Computed values

At the DFT-PBEsol level, a sheet of ZnSnS2 shows an electron band mass of 0.51 m0.
At the DFT (r2SCAN) level, TaLaBa2O6 (space group R-3) shows a theoretical energy band gap of 3.90 eV.
According to LCBOP (force field), a sheet of carbon (+0.8% biaxial strain in its plane) (remark: without LO-TO splitting) has a highest-frequency Γ mode without LO–TO splitting of 1464 cm⁻¹.
According to revPBE, simple cubic Bi (space group Pm-3m) has a mean density of states in a window of roughly ±0.2 eV centred on EF of 0.575 states/eV per atom and an avg. Fermi velocity vF of 16.16 10⁵ m/s.
At the DFT (r2SCAN) level, ScPb2TaO6 (space group Pmm2) (+1% uniaxial strain along [001]) shows an electron band mass of 0.35 m0.
At the DFT-PBEsol level, Ga4NPAs2 (space group I-4) (+1% biaxial strain in the (001) plane) shows a cell parameter a of 5.384 Å, a lattice parameter c of 10.36 Å, a ρ of 5.239 g/cc, an average nearest-neighbor distance ⟨dNN⟩ of 2.159 Å, a smallest first-neighbour distance of phosphorus of 2.348 Å and a maximum distance from P to its first-shell neighbors of 2.348 Å.
At the DFT-PBEsol level, ZnMgSeTe (space group Pmm2) shows an E_f of -0.74 eV/atom.
At the DFT-PBE level, NiTmGe3 (space group Cmmm) shows a mean atomic volume of 17.9 Å^3/atom.
As measured, unstrained InSb (sphalerite, F-43m) has a band gap of 0.17 eV (300 K, direct). According to PBE0, indium(III) antimonide (space group F-43m) (on the lattice of GaSb) has a theoretical energy band gap of 2.09 eV.
According to PBE+U, RbGeVO4 (space group Pna21) has an E_f of -2.25 eV/atom.
At the DFT (LDA) level, TaSi5C3Ge3 (space group Cm) (remark: doubtful: it includes the strain energy of another functional's geometry) shows an E_f of 0.21 eV/atom.
At the DFT (LDA) level, AlGa4InSb6 (space group Cm) (+1.5% biaxial strain in the (001) plane) shows a mean atomic volume of 29.4 Å^3/atom.
At the r2SCAN+D4 level, CdZn2Mg3S3Se3 (space group P31m) (+2.4% uniaxial strain along [0001]) shows a directional harmonic mean hole mass ⟨1/mh*⟩⁻¹ of 0.402 m0, a ΔE vs. the undeformed cell of 3.174 meV per atom and a uniaxial stress (+ tensile, − compressive) of 1.844 GPa.
At the PET-OMAD-S (machine-learned potential) level, Sn2S3Te (space group C2) (at 1.5 GPa) shows a mean atomic volume of 27.1 Å^3/atom.
At the SevenNet-0 (machine-learned potential) level, GaCdMg (space group I-4m2) shows an elastic stiffness c11 of 56.61 GPa, an elastic stiffness c12 of 12.52 GPa, an elastic stiffness c13 of 34.02 GPa, an elastic stiffness c33 of 56.33 GPa and an elastic stiffness c44 of -22.80 GPa.
At the DFT (LDA) level, Hg6S5Se (space group P3m1) (remark: doubtful) shows an arithmetic mean of the Voigt and Reuss shear moduli of 14.81 GPa, a Hill-averaged Young's modulus of 41.28 GPa, an elastic stiffness c11 of 85.42 GPa, an elastic stiffness c12 of 60.11 GPa, an elastic stiffness c13 of 48.58 GPa and an elastic stiffness c33 of 98.22 GPa.